{"formula": "CsHf2N3", "sg": "P-3m1", "xc": "r2SCAN meta-GGA", "volume [Å³/atom]": 15.3}
{"formula": "PrMg", "sg": "Pm-3m", "case": "interstitial H", "xc": "r2SCAN meta-GGA", "remark": "4f moments left out", "binding energy of one added H atom [eV]": 0.65, "volume that one added H atom takes up [Å³]": -2.0, "change of the cell's net moment with one H atom added [μB]": 0.00}
{"formula": "CsN2", "sg": "Immm, No. 71", "xc": "r2SCAN+rVV10", "volume [Å³/atom]": 24.5}
{"formula": "HO-Si-NH-Si(O)-OCH3 dimer structure at ε = +2%", "xc": "DFT (PBE)", "strain and crowding energy [eV per dimer]": 0.24, "ionisation energy [eV]": 3.71}
{"formula": "NaYTiO4", "sg": "P-421m", "xc": "an optimally tuned hybrid (PBE-based, with a spin-orbit correction)", "calculated excess of the least direct gap over the band gap, by the optimally tuned hybrid [eV]": 0.00}
{"formula": "calcium diantimonide (101)", "sg": "P21/m, No. 11", "xc": "DFT (PBE)", "surface energy [J/m2]": 0.36}
{"formula": "Be3ZrTe5", "sg": "P3m1, No. 156", "xc": "r2SCAN meta-GGA", "density [g/cm³]": 5.51, "energy above competing phases [meV/atom]": 64, "cohesive energy [eV/atom]": 3.76, "states at Fermi level [per eV per atom]": 0.22}
{"formula": "MgZrIr2Sb2 (101)", "sg": "P-4m2, No. 115", "xc": "RPBE", "adsorption energy of C by RPBE [eV]": 2.85}
{"formula": "thallium monoselenide (311)", "sg": "Fm-3m, No. 225", "xc": "DFT (PBE)", "work function [eV]": 4.82}
{"formula": "PrFeSi3", "sg": "I4mm, No. 107", "case": "nonmagnetic calculation", "xc": "r2SCAN meta-GGA", "energy of formation [eV/atom]": -0.45}
{"formula": "CsCl-type ScIr (110)", "xc": "DFT (PBE)", "surface energy [J/m2]": 1.86}
{"formula": "Ir2Si (111)", "sg": "Pnma, No. 62", "xc": "r2SCAN meta-GGA", "work function [eV]": 5.10}
{"formula": "BaCu3Zn2", "sg": "P6/mmm, No. 191", "xc": "r2SCAN meta-GGA", "volume [Å³/atom]": 17.8}
{"formula": "RuAsSe", "sg": "P21/c", "xc": "r2SCAN+rVV10", "energy of formation [eV/atom]": -0.56}
{"formula": "indium(III) chloride", "sg": "C2/m, No. 12", "xc": "r2SCAN+rVV10", "net moment [μB/atom]": 0.00}
{"formula": "+1.5%-strained H3C–Si(O)–Si–Cl dimer configuration", "xc": "Quantum ESPRESSO (PBE, equivalent core)", "Si 2p shift of the left atom [eV]": 0.58, "Si 2p shift of the right atom [eV]": 0.59}